Computed values

Sr3SnOSe4 (Immm, #71) by r2SCAN meta-GGA => magnetic moment 0.0 μB per atom
CaTaWC (P4/nmm) by r2SCAN meta-GGA => magnetic moment 0.0 μB per atom
Ti3FeCo4B2 (P4/mbm, #127) by r2SCAN meta-GGA (remark: the magnetic order is undecided) => magnetic moment 0.1 μB per atom
MnFeAl (P63/mmc, #194) by r2SCAN meta-GGA => magnetic moment 2.0 μB per atom
Co3AlO6 (R3) by r2SCAN meta-GGA => magnetic moment 0.0 μB per atom
NaMnO2 (Pmmn, #59) by r²SCAN+U => magnetic moment 0.0 μB per atom
CuMoO2 (R-3m, #166) by r²SCAN+U => magnetic moment 0.0 μB per atom
Ru3AlSb4 (P2/m) by r²SCAN+rVV10 => magnetic moment 0.0 μB per atom